DFT results

- VW2HfSi4 (Pm): PET-OMat-S (machine-learned potential) formation energy -0.26 eV/atom
- Si2CO6 (C2): MACE-MPA-0 (machine-learned potential) formation energy -2.27 eV/atom
- ordered Mg0.5Zn0.5SiO3 (Cm): r²SCAN formation energy -2.49 eV/atom
- Au4GaPb (R3): GGA-PBEsol formation energy -0.01 eV/atom
- ordered Zn0.5Cd0.5Ga2Se4 (C2): GGA-PBE (remark: doubtful: it includes the strain energy of another functional's geometry) formation energy -0.62 eV/atom
- ordered W0.5Mo0.5S2 (P-3m1): rev-vdW-DF2 formation energy -1.01 eV/atom
- ZnSiN2 (R-3m): vdW-DF2 formation energy -0.35 eV/atom
- PtMoK4F12 (R-3m): GGA-PBE formation energy -2.41 eV/atom
- W4SeTe7 (Pm): r²SCAN (remark: doubtful: it includes the strain energy of another functional's geometry) formation energy -0.16 eV/atom
- Ba2TiSnO6 (P4/mmm): GGA-PBEsol (remark: doubtful: it includes the strain energy of another functional's geometry) formation energy -2.85 eV/atom
- Ta2W2Se5Te3 (P3m1): GGA-PBEsol (remark: doubtful: it includes the strain energy of another functional's geometry) formation energy -0.48 eV/atom
- ordered SrHf0.5Zr0.5O3 (P4/mmm): MACE-MPA-0+D3(BJ) (machine-learned potential) formation energy -3.52 eV/atom